Q: What does r2SCAN with HSE06's shift give for amorphous Si63Ca37 oxynitride with 40% N (remark: a learned potential made the glass)?
A: The calculated band gap energy by the Tauc method is 5.116 eV and the real part of the refractive index at 633 nm is 1.788.

Task: estimate the r2SCAN with HSE06's shift result for a-S0.57Se0.31As0.12 (remark: a learned potential made the glass; this method failed a lab check: Tauc gap, between like materials).
Answer: calculated band gap energy by the Tauc method 1.903 eV

Q: What does r2SCAN with HSE06's shift give for a-Sb0.54Te0.33Ge0.13 (remark: a learned potential made the glass; this method failed a lab check: Tauc gap, between like materials)?
A: The calculated band gap energy by the Tauc method is 0.375 eV.

Q: What does r2SCAN with HSE06's shift give for a-Sn0.45Zn0.23W0.2In0.12O1.91 (remark: a learned potential made the glass)?
A: The calculated band gap energy by the Tauc method is 3.287 eV and the real part of the refractive index at 633 nm is 2.068.

Q: What does r2SCAN with HSE06's shift give for a-Sb0.5S0.27Te0.23 (remark: a learned potential made the glass; this method failed a lab check: Tauc gap, between like materials)?
A: The calculated band gap energy by the Tauc method is 0.627 eV.

Q: What does r2SCAN with HSE06's shift give for a-Se0.93Ge0.07 (remark: a learned potential made the glass; this method failed a lab check: Tauc gap, between like materials)?
A: The calculated band gap energy by the Tauc method is 1.629 eV.

Q: What does r2SCAN with HSE06's shift give for amorphous Ge23Sb11Ag10Te56 (remark: a learned potential made the glass; this method failed a lab check: Tauc gap, between like materials)?
A: The calculated band gap energy by the Tauc method is 0.487 eV.

Q: What does r2SCAN with HSE06's shift give for a-Si0.68Al0.18P0.14O1.98 (remark: a learned potential made the glass)?
A: The calculated band gap energy by the Tauc method is 7.299 eV and the real part of the refractive index at 633 nm is 1.475.

Q: What does r2SCAN with HSE06's shift give for amorphous Hf90Si10 oxide (remark: a learned potential made the glass)?
A: The calculated band gap energy by the Tauc method is 5.644 eV and the real part of the refractive index at 633 nm is 2.034.

Q: What does r2SCAN with HSE06's shift give for a-Si0.62Li0.2P0.13Mg0.05O1.72 (remark: a learned potential made the glass)?
A: The calculated band gap energy by the Tauc method is 7.134 eV and the real part of the refractive index at 633 nm is 1.500.

Q: What does r2SCAN with HSE06's shift give for amorphous Ta67Ge20Nb13 oxide (remark: a learned potential made the glass)?
A: The calculated band gap energy by the Tauc method is 4.597 eV and the real part of the refractive index at 633 nm is 2.053.

Q: What does r2SCAN with HSE06's shift give for a-Ge0.43Se0.32Sb0.25 (remark: a learned potential made the glass; this method failed a lab check: Tauc gap, between like materials)?
A: The calculated band gap energy by the Tauc method is 0.530 eV.

Task: estimate the r2SCAN with HSE06's shift result for a-Nb0.58Zr0.18Te0.24O2.29 (remark: a learned potential made the glass).
Answer: calculated band gap energy by the Tauc method 3.776 eV and real part of the refractive index at 633 nm 2.201

Q: What does r2SCAN with HSE06's shift give for a-Ta0.71Hf0.21Nb0.08O2.4 (remark: a learned potential made the glass)?
A: The calculated band gap energy by the Tauc method is 4.605 eV and the real part of the refractive index at 633 nm is 2.129.

Task: estimate the r2SCAN with HSE06's shift result for amorphous hafnium scandium oxynitride (Sc/(Hf+Sc) = 0.44, N/(N+O) = 0.06) (remark: a learned potential made the glass).
Answer: calculated band gap energy by the Tauc method 4.526 eV and real part of the refractive index at 633 nm 2.135

Task: estimate the r2SCAN with HSE06's shift result for a-Sb0.58Se0.27S0.15 (remark: a learned potential made the glass; this method failed a lab check: Tauc gap, between like materials).
Answer: calculated band gap energy by the Tauc method 0.633 eV

Task: estimate the r2SCAN with HSE06's shift result for amorphous Hf52Nb31Ta17 oxide (remark: a learned potential made the glass).
Answer: calculated band gap energy by the Tauc method 4.404 eV and real part of the refractive index at 633 nm 2.098

Q: What does r2SCAN with HSE06's shift give for amorphous Si65Al18Ti17 oxide (remark: a learned potential made the glass)?
A: The calculated band gap energy by the Tauc method is 4.857 eV and the real part of the refractive index at 633 nm is 1.622.

Q: What does r2SCAN with HSE06's shift give for a-Al0.72B0.28Ox (remark: a learned potential made the glass)?
A: The calculated band gap energy by the Tauc method is 6.158 eV and the real part of the refractive index at 633 nm is 1.621.

Q: What does r2SCAN with HSE06's shift give for amorphous Hf57Si26Al17 oxide (remark: a learned potential made the glass)?
A: The calculated band gap energy by the Tauc method is 5.706 eV and the real part of the refractive index at 633 nm is 1.875.

Task: estimate the r2SCAN with HSE06's shift result for amorphous Hf60Si21Al19 oxide (remark: a learned potential made the glass).
Answer: calculated band gap energy by the Tauc method 5.751 eV and real part of the refractive index at 633 nm 1.892

Q: What does r2SCAN with HSE06's shift give for amorphous Si73Ca27 oxide (remark: a learned potential made the glass)?
A: The calculated band gap energy by the Tauc method is 6.544 eV and the real part of the refractive index at 633 nm is 1.571.

Task: estimate the r2SCAN with HSE06's shift result for a-Si0.56Ge0.26P0.1B0.08O2.01 (remark: a learned potential made the glass).
Answer: calculated band gap energy by the Tauc method 6.299 eV and real part of the refractive index at 633 nm 1.520

Task: estimate the r2SCAN with HSE06's shift result for a-Te0.38Sb0.36Se0.26 (remark: a learned potential made the glass; this method failed a lab check: Tauc gap, between like materials).
Answer: calculated band gap energy by the Tauc method 0.855 eV